First-principles data

Compound, Space group, System, Method, Average volume per atom [Å3/atom]
In4NSb3, I222, under an applied pressure of 8 GPa, PET-OMat-S (machine-learned potential), 22.2